{"formula": "AlLiCs2AsP", "sg": "Cmce", "xc": "hybrid DFT (HSE06)", "computed E_gap [eV]": 2.0}
{"formula": "SnZn26Te27", "sg": "Cm", "xc": "r²SCAN+rVV10", "volume [Å³ per atom]": 28}
{"formula": "NiNb2O6 (nickel(II) niobate)", "sg": "Pbcn", "xc": "r²SCAN+U+rVV10", "shear elastic modulus [GPa]": 78, "Young's modulus [GPa]": 202}
{"formula": "SnZnHgCuLi3SiS8", "sg": "P1", "xc": "DFT (r2SCAN)", "shear elastic modulus [GPa]": 21, "Young's modulus [GPa]": 56}
{"formula": "NiCo2Nb2TiSi3", "sg": "P21/c", "case": "(20-1) surface, non-spin-polarized", "xc": "DFT (r2SCAN)", "WF [eV]": 4.6}
{"formula": "Al2GaAgC", "sg": "R-3m", "xc": "DFT (r2SCAN)", "density [g/cm3]": 5.76, "E_compound − E_competing phases [meV atom⁻¹]": 102, "cohesive energy of the solid [eV/atom]": 4.12, "DOS at the Fermi level [per eV per atom]": 0.20}
{"formula": "Cd2MgAs6O18", "sg": "R-3m", "xc": "r²SCAN+rVV10", "K_0 [GPa]": 157}
{"formula": "Nb4FeGa", "sg": "P4/mcc", "case": "(100) surface", "xc": "DFT (r2SCAN)", "WF [eV]": 4.1}
{"formula": "Ta4Hf2C5", "sg": "P3112", "xc": "DFT (r2SCAN)", "total magnetic moment per atom [Bohr magnetons per atom]": 0.0}
{"formula": "Zr36ReAl17C18", "sg": "Amm2", "xc": "DFT (r2SCAN)", "formation energy from the elements [eV/atom]": -0.7}
{"formula": "InSbSe2", "sg": "R-3m", "xc": "r²SCAN+rVV10", "computed E_gap [eV]": 0.0}
{"formula": "Ga3LaTe6", "sg": "C2/c", "xc": "r²SCAN+rVV10", "density [g/cm3]": 5.67, "E_compound − E_competing phases [meV atom⁻¹]": 32, "cohesive energy of the solid [eV/atom]": 3.57}
{"formula": "Hf2As", "sg": "Pnnm", "xc": "DFT (r2SCAN)", "total magnetic moment per atom [Bohr magnetons per atom]": 0.0}
{"formula": "CuKSe", "sg": "Pnma", "xc": "r²SCAN+rVV10", "shear elastic modulus [GPa]": 13, "Young's modulus [GPa]": 33}
{"formula": "wurtzite-derived Mg2SbN3", "sg": "Cmc21", "xc": "DFT (r2SCAN)", "volume [Å³ per atom]": 14}
{"formula": "Bi2SbTe3", "sg": "P-3m1", "xc": "r²SCAN+rVV10", "density [g/cm3]": 7.47, "E_compound − E_competing phases [meV atom⁻¹]": 7, "cohesive energy of the solid [eV/atom]": 2.78, "DOS at the Fermi level [per eV per atom]": 0.02}
{"formula": "pyrochlore thallium metaniobate", "case": "(110) surface", "xc": "DFT (PBEsol)", "E_surf [J/m2]": 0.8}
{"formula": "eulytite (bismuth orthosilicate)", "xc": "DFT (r2SCAN)", "self-trapping energy E_ST for electrons [eV]": 0.84, "separation between the self-trapped electron level and the bottom of the conduction band [eV]": 2.70, "Bi-centered electron polaron level depth [eV]": 2.70}
{"formula": "CaSiAs2", "sg": "I-42d", "xc": "DFT (r2SCAN)", "density [g/cm3]": 3.75, "E_compound − E_competing phases [meV atom⁻¹]": 73, "cohesive energy of the solid [eV/atom]": 3.82}
{"formula": "TlB3O5 (thallium triborate)", "sg": "C2/c", "xc": "DFT (r2SCAN)", "density [g/cm3]": 5.37, "E_compound − E_competing phases [meV atom⁻¹]": -4, "cohesive energy of the solid [eV/atom]": 6.21}
{"formula": "CoGeTe", "sg": "Pc", "xc": "DFT (r2SCAN)", "total magnetic moment per atom [Bohr magnetons per atom]": 0.0}
{"formula": "SrV2O(PO4)2", "sg": "Pnma", "xc": "r²SCAN+U", "K_0 [GPa]": 100}
{"formula": "Al2Zn2Pt2Mn", "sg": "R-3m", "xc": "DFT (r2SCAN)", "K_0 [GPa]": 143}
{"formula": "Zr3TlC2", "sg": "P63/mmc", "xc": "DFT (r2SCAN)", "formation energy from the elements [eV/atom]": -0.9}
{"formula": "Bi7Th10", "sg": "P-31m", "xc": "r²SCAN+rVV10", "total magnetic moment per atom [Bohr magnetons per atom]": 0.0}
{"formula": "Lu3Al5O12", "sg": "Ia-3d", "case": "(110) surface", "xc": "DFT (r2SCAN)", "E_surf [J/m2]": 2.4}
{"formula": "Zr2Se3S3", "sg": "Pm", "xc": "DFT (r2SCAN)", "volume [Å³ per atom]": 23}
{"formula": "NiMgP2S6", "sg": "P21", "case": "(010) surface", "xc": "r²SCAN+rVV10", "E_surf [J/m2]": 0.1}
{"formula": "TlTa6Se8", "sg": "P-6", "case": "(41-50) surface", "xc": "DFT (r2SCAN)", "E_surf [J/m2]": 0.8}
{"formula": "GaZrFe2", "sg": "Fm-3m", "xc": "DFT (r2SCAN)", "formation energy from the elements [eV/atom]": -0.1}
{"formula": "Al3Si", "sg": "Pm-3m", "case": "(111) surface", "xc": "DFT (r2SCAN)", "E_surf [J/m2]": 0.7}
{"formula": "SmPd2Pb", "sg": "Fm-3m", "case": "(111) surface", "xc": "DFT (r2SCAN)", "E_surf [J/m2]": 1.1}